{"compound": "hexagonal InS (indium(II) sulfide)", "space_group": "No. 194", "system": "two-dimensional crystal, 3 layers", "method": "HSE06@PBE", "electron affinity [eV]": 4.51}
{"compound": "RhCuAl4", "space_group": "I422", "system": "Mn substituting for Cu, 1 in 4", "method": "SevenNet-l3i5 (machine-learned potential)", "substitution energy [eV]": 0.20}
{"compound": "monoclinic ZnCdGeSiO6", "space_group": "No. 7", "method": "MACE-MPA-0 (machine-learned potential)", "transverse speed of sound in a polycrystal [km/s]": 4.027, "elastic Debye temperature [K]": 627.3}
{"compound": "InGaAlAs3", "space_group": "P1", "system": "neutral In-on-As antisite (site 3 of 6), 24-atom cell", "method": "DFT-PBEsol", "mean outward shift of the defect site's first shell of neighbours [Å]": 0.110, "largest shift of a host atom [Å]": 0.233}